Computed values

r2SCAN meta-GGA run on BaGa3AlThN6 (P1), (010) surface finished: specific surface energy = 1.24 J/m²
r2SCAN+rVV10 run on (103) HgBeSe2 surface (I-42d) finished: specific surface energy = 0.60 J/m²
r2SCAN meta-GGA run on (11-22) Ta5N6 surface (P6_3/mcm) finished: specific surface energy = 2.21 J/m²
r2SCAN meta-GGA run on (111) BaPd5Sb4 surface (P4/n) finished: specific surface energy = 0.59 J/m²
r2SCAN+U run on (20-21) Ba3HfTa2Se9 surface (P6_3/mmc) (remark: may be polar) finished: specific surface energy = 0.47 J/m²
r2SCAN meta-GGA run on (11-23) K2Mg2Zn15 surface (R-3m) finished: specific surface energy = 0.63 J/m²
r2SCAN meta-GGA run on Sc2Ti3Sn3 (P63/mcm), (0001) surface finished: specific surface energy = 0.97 J/m²
r2SCAN meta-GGA run on (001) lead titanate surface (P4_122) finished: specific surface energy = 0.77 J/m²
r2SCAN+rVV10 run on Bi2Mg6Al3SbTe6 (P31m), (10-13) surface (remark: may be polar) finished: specific surface energy = 0.70 J/m²
r2SCAN+rVV10 run on (142) Al3Ge10P3 surface (Pmm2) (remark: may be polar) finished: specific surface energy = 1.26 J/m²
r2SCAN meta-GGA run on (100) Li3NiIr5Zn surface (Cm), ISPIN = 1 finished: specific surface energy = 1.81 J/m²
r2SCAN+rVV10 run on (001) Ag2HgSiTeS3 surface (Cm) (remark: may be polar) finished: specific surface energy = 0.92 J/m²
r2SCAN meta-GGA run on (100) YZr6N8 surface (Fm-3m) finished: specific surface energy = 1.30 J/m²
r2SCAN+rVV10 run on InSnSiAs (R3m), (10-14) surface (remark: may be polar) finished: specific surface energy = 1.02 J/m²
r2SCAN meta-GGA run on Y3Ta3NiOsIr4Sb6 (Pmm2), (100) surface, no spin (remark: may be polar) finished: specific surface energy = 1.65 J/m²
r2SCAN+rVV10 run on (102) TlNbSe3 surface (Pnma) finished: specific surface energy = 0.31 J/m²